compound & case & theory & remark & electronic reaction energy [eV] & reaction free energy with each gas at 1 bar (200 °C) [eV] & reaction free energy with each gas at 1 bar (300 °C) [eV] & reaction free energy with each gas at 1 bar (400 °C) [eV] \\
\hline
reaction Mo(PhEt)2(g) + 22/3 (CH3)2NNH2(g) → Mo(s) + 22/3 CH3NCH2(g) + 22/3 HCN(g) + 26/3 CH4(g) & PhEt: ethylbenzene & rev-vdW-DF2 & this method missed its lab check, putting depositions too far uphill & 5.11 & -8.25 & -10.67 & -13.07 \\